First-principles data

BaAgZn2 (Cmcm) by r²SCAN -> CIELAB lightness 80, a* coordinate in CIELAB color space 1, CIELAB b* 2, CIE 1976 a,b chroma 3